transition-state theory on r2SCAN+rVV10 run on pristine (100) surface of TiN, tricarbonyl(trimethylenemethane)ruthenium adsorbed on a full inhibitor layer of 1,3-dimethylimidazol-2-ylidene (bound by IMe → C5H7N2* + ½ H2; 3.4 per nm²), less one molecule per cell,, 1.78 nm² supercell, gas pressure 10 Pa (remark: not checked against measurements; with estimated vibrations) finished: log10 θ_eq of the intact molecule at 250 °C, neglecting reactions = -6.5
r2SCAN+rVV10 run on a-HfO₂ with a surface OH coverage of 6.7 per nm², tricarbonyl(trimethylenemethane)ruthenium adsorbed on a full inhibitor layer of butanethiol (bound by BuSH + OH* → C4H9S* + H2O; 3.3 per nm²), less one molecule per cell,, 1.19 nm² supercell (remark: not checked against measurements; one patch of a glass that a learned potential made) finished: adsorption energy for molecular (undissociated) adsorption, negative if favorable = -0.68 eV
rev-vdW-DF2//r2SCAN+rVV10 run on bare Cu(111) surface, reaction Ru(chd)(CO)3 → Ru(chd)(CO)2* + CO* (Ru(chd)(CO)3 = tricarbonyl(1,3-cyclohexadiene)ruthenium) at a full inhibitor layer of aniline (bound by aniline → C6H6N* + ½ H2; 5.4 per nm²), less one molecule per cell,, 1.48 nm² supercell (remark: not checked against measurements; from a constrained structure, not a true saddle) finished: energy of the transition state with respect to the separated reactants = 2.59 eV, barrier height measured from the adsorbed state = 3.04 eV, change in transition-state energy due to the inhibitor (inhibited − uninhibited, most favorable site on each) = 3.02 eV
r2SCAN+rVV10 run on methylated amorphous SiO2 (a model of SiOCH), with 2.8 Si-CH3 and 1.4 OH per nm², reaction O-H* + TiI4 → O-TiI3* + HI at a full inhibitor layer of (dimethylamino)trimethylsilane (bound by SiMe3(NMe2) + H* → SiC3H9* + C2H7N; 0.7 per nm²), 1.45 nm² cell (remark: one patch of a glass that a learned potential made; the slab may have a lower form) finished: r‡(H–I) for the reacting atoms = 1.82 Å, r‡(Ti–O) for the reacting atoms = 1.90 Å, r‡(O–H) for the reacting atoms = 1.30 Å, r‡(Ti–I) for the reacting atoms = 3.40 Å